According to derived from the RPA on the spins' coupling (on r2SCAN+U's orbitals), Tl2MoF5 in C2/c has a lead of the best antiparallel order over parallel spins by the RPA of 7.7 meV per magnetic atom.
According to derived from the RPA on the spins' coupling (on r2SCAN+U's orbitals), rhombohedral MnNiF6 in R-3 (remark: too small to rank the orders) has a lead of the best antiparallel order over parallel spins by the RPA of -3 meV per magnetic atom.
According to derived from the RPA on the spins' coupling (on r2SCAN+U's orbitals), monoclinic Mn3(AsO4)2 (manganese orthoarsenate) in P21/c has a lead of the best antiparallel order over parallel spins by the RPA of 8 meV per magnetic atom.
According to derived from the RPA on the spins' coupling (on r2SCAN+U's orbitals), AgMnF6 in P-1 has a lead of the best antiparallel order over parallel spins by the RPA of 6.6 meV per magnetic atom.